DFT results

When BAs (dopant: Be, doping density: 10^18.6/cm³, growth: 900 °C at anion share 0.4) is calculated with VASP (PBEsol with hybrid band edges) (remark: an upper limit), the log10 of the compensating charge per cm³ is 12.
We ran our DFT code (r2SCAN) on gallium-doped silicon grown at 1125 °C with a dopant concentration of 10^19.8 cm⁻³ (remark: an upper limit) and found that its log10 of the compensating charge per cm³ is 12.
When CuAlO2, doped with 10^20 cm⁻³ Mg, grown at 1100 °C with anion share 0.75 and copper share 1 is calculated with VASP (PBEsol), the log10 of the compensating charge per cm³ is 15.95 and the supersaturation is -0.957 eV.
We ran VASP (PBEsol with hybrid band edges) on WS2 (dopant: Ta, doping density: 10^20.34/cm³, growth: 650 °C at anion share 0.3) (remark: an upper limit) and found that its log10 of the compensating charge per cm³ is 12.
When Si with 41% Ge, doped with 10^20 cm⁻³ Ga, grown at 400 °C is calculated with HSE (25% exact exchange in Si, 33% in Ge) defect energies with mass action (remark: an upper limit), the log10 of the compensating charge per cm³ is 12.
We ran our DFT code (r2SCAN) on Cu2O (dopant: Li, doping density: 10^18.5/cm³, growth: 600 °C at anion share 1) and found that its log10 of the compensating charge per cm³ is 13.69.
We ran our DFT code (r2SCAN) on a solid solution of 10 mol% CdTe in ZnTe, P-doped at a level of 10^16.67 cm⁻³, after growth at 800 °C with anion share 0.38 (remark: an upper limit) and found that its log10 of the compensating charge per cm³ is 12.
When ZnSe incorporating 42% ZnS and 10^20.47 sodium atoms per cm³, grown at 1000 °C with anion share 0.22 under a hydrogen pressure of 10^0 bar and subsequently heat-treated at 450 °C is calculated with VASP (PBEsol with hybrid band edges) (remark: hydrogen from H2 or its compound with the anion, whichever gives it the lower chemical potential), the log10 of the compensating charge per cm³ is 19.32 and the supersaturation is 0.432 eV.